We ran TASK on an O vacancy near the interface of orthorhombic Hf0.5Zr0.5O2(100) on amorphous Al2O3 (3.9 Å into the amorphous Al2O3 from interface 2, at a site bonded to 3 Al) (remark: one site in one model; a metastable level in HSE06; a nearby site is lower; a lower state of another sort isn't counted; includes a wider rearrangement of the stack; not converged with the cell's size; a lower structure may be missing; the same calculation in HSE06 missed its lab check) and found that its defect charge transition energy (+2/+1) above the valence band edge of orthorhombic Hf0.5Zr0.5O2 is 4.26 eV.

When a vacant O site near the interface of orthorhombic-phase Hf0.5Zr0.5O2(100) on amorphous SiO2 (a-SiO2 side of interface 1, d = 1.9 Å) is calculated with HISS (remark: one site in one model; a metastable level in HSE06; the same calculation in HSE06 missed its lab check), the defect charge transition energy (+1/0) above the valence band edge of orthorhombic Hf0.5Zr0.5O2 is 1.84 eV.